{"compound": "rhombohedral BiMg2SbO6", "space_group": "R-3", "method": "PBEsol+U+D3(BJ)", "effective mass of electrons [mₑ]": 0.82}
{"compound": "cubic diamond (carbon)", "system": "-1.5% uniaxial strain parallel to [110]", "method": "r2SCAN", "remark": "without LO-TO splitting", "highest phonon wavenumber at q = 0 (without LO–TO splitting) [1/cm]": 1362, "experiment": "unstrained C (diamond, Fd-3m): highest zone-centre phonon 1332 cm⁻¹ (single crystal, T2g, Raman)"}